DFT results

Formula	Symmetry	System	Functional	Remark	Result
an adatom of Nb on free-standing monolayer 2H-WS2	-	-	HSE06	the same atoms are lower as another defect; such values missed their lab check	trap level E_t − E_v (+/0) 1.25 eV; trap depth E_c − E_t (+/0) 1.11 eV; Fermi-level position of the +1/0 charge-state transition, with the vacuum level as zero -4.87 eV; trap level E_t − E_v (0/−) 2.64 eV; trap depth E_c − E_t (0/−) -0.28 eV; Fermi-level position of the 0/-1 charge-state transition, with the vacuum level as zero -3.48 eV
molybdenum	Im-3m	substitutional-interstitial Mn-O pair (Mn on the Mo site), supercell with 108 lattice sites	RPBE on rescaled r2SCAN geometries	not checked against measurements; the functionals find different magnetic states; only an order of magnitude, with no vibrational entropy	equilibrium log₁₀[c_pair/(c_1 c_2)] in dilute solution at 100 °C (c_1 and c_2 for unpaired atoms, all concentrations per host atom) 11.1; equilibrium log₁₀[c_pair/(c_1 c_2)] in dilute solution at 400 °C (c_1 and c_2 for unpaired atoms, all concentrations per host atom) 6.3
bare rutile GeO2(110)	-	ordered monolayer of the sulfonic acid C8H18O3S (R-SO3H → RSO3* + H*, R = octyl, H* on a surface anion)	r2SCAN+rVV10 on rev-vdW-DF2 geometries	this kind of calculation missed its lab check; sensitive to the slab's thickness; at one density or more, not every molecule is bonded to the surface	surface coverage that minimizes the energy per molecule (out of 2.8, 3.74 and 4.2) 2.80 molecules/nm²
cubic yttrium sesquioxide	Ia-3	Zr(Y)-O(i) pair, charge -2, C1 symmetry, local vibrational mode: the 2nd highest of 2	RPBE at r2SCAN's lattice	its lab check passed, but had no case like this; may lie within the host's longitudinal optical band	harmonic vibrational frequency 619 cm⁻¹